largely disordered CuZr on amorphous ZrO2 with 4.5 O/nm² between them; r2SCAN (remark: a learned potential made the glass); separated-electrode WF 3.806 eV
crystalline Rh in contact with amorphous HfSiO4, with 4.5 O/nm² at the interface; r2SCAN (remark: a learned potential made the glass); separated-electrode WF 5.806 eV; unrelaxed work of separation 0.971 J/m²
crystalline W3Sc in contact with amorphous HfSiO4, with 4.5 O/nm² at the interface; r2SCAN (remark: a learned potential made the glass); separated-electrode WF 3.657 eV; unrelaxed work of separation 2.008 J/m²
crystalline HfMoN2 on amorphous Al2O3 with 2 O/nm² between them; r2SCAN (remark: a learned potential made the glass); separated-electrode WF 4.838 eV; unrelaxed work of separation 3.385 J/m²